Simulation summary

Crystal, System, Method, Remark, Result
diamond (carbon), "Li(C) center, defect charge +1, 2S = 2, Li in a relaxed off-centre position, n_def = 1×10²⁰ cm⁻³, phonon-carrier scattering not included", PBEsol (partly with r2SCAN force constants) + T-matrix and Boltzmann transport, "the same calculation in r2SCAN missed its lab check on dopants that give free carriers; leaves out scattering by the defect's spin or reorientation; from a small supercell, whose images affect the defect strongly; rough, as a distortion around the defect is nearly unstable", lattice thermal conductivity at 200 K 1170 W/(m K); lattice thermal conductivity at 400 K 495 W/(m K); lattice thermal conductivity at 600 K 410 W/(m K)
substitutional Se on the Hf site in freestanding 1T-HfSe2 monolayer, -, rev-vdW-DF2, depends on the cell's size; not checked against measurements, formation energy when neutral (from solid Se and hcp Hf) 4.64 eV; formation energy when neutral (Hf-rich) 6.56 eV; formation energy when neutral (Se-rich) 0.82 eV
amorphous InGaZnO4, "Zn atom (bonded to 4 O; 3.94 Å from the defect) at an O vacancy (charge +2; the missing O was bonded to 1 Ga and 2 Zn; nearest metals Zn at 2.2 Å, Ga at 2.5 Å, Zn at 2.8 Å, Ga at 3.1 Å and Ga at 3.5 Å)", LAK on r2SCAN geometries, such values missed their lab check; a learned potential made the glass, quadrupole coupling C_Q of ⁶⁷Zn 32.5 MHz
"bare tetragonal W2N(001), of the β-Mo2N type", "reaction MoO2Cl2 → MoO2Cl* + Cl*, 1.46 nm² supercell", RPBE//r2SCAN+rVV10, r2SCAN+rVV10 missed its lab check on barriers; a lower path may exist; its electronic state is in doubt; the slab has a lower form, activation barrier (from the adsorbed state) 0.45 eV; transition-state energy (relative to the separated reactants) -3.75 eV
wurtzite GaN co-doped with Ca (33.3% of cation sites) and Ta (16.7% of cation sites), "relaxed lattice parameters and positions (zero stress), one Ga24Ca16Ta8N48 SQS, no configurational averaging", r2SCAN+rVV10, -, effective coordination number of Ga 3.6; mean bond length of Ga 1.952 Å; effective coordination number of Ta 3.9; mean bond length of Ta 1.956 Å; effective coordination number of Ca 3.9; mean bond length of Ca 2.299 Å
"sphalerite-structure AlN:(Zn,V) with 25 at.% Zn and 12.5 at.% V relative to all cations", "relaxed lattice parameters and positions (zero stress), one Al30Zn12V6N48 SQS, no configurational averaging", DFT-LDA, not checked against measurements, lattice constant a 4.393 Å
aqueous cleavage of the Si-H bond of Si(SiH3)(CH3)(OH)-H (a cluster model of silicon with carbon) by HF2⁻, "with 3 extra explicit water molecules and 1 M etchant, via an associative route", ωB97M-V/C-PCM//B3LYP-D4, this method missed its lab check; the change with temperature is unreliable, "log10 of the Eyring rate per bond in s⁻¹ (80 °C, 1 mol/L of etchant) 1.8"
organosilica glass (SiCOH) with Si:CH3 = 3:1 (model composition Si30C10O55H30), one CO2 molecule, r2SCAN on r2SCAN+rVV10 geometries, not checked against measurements; the glass is a bond-switching model, "solution energy at the lowest site (from the free gas, negative if bound, median over 5 cells) -0.16 eV"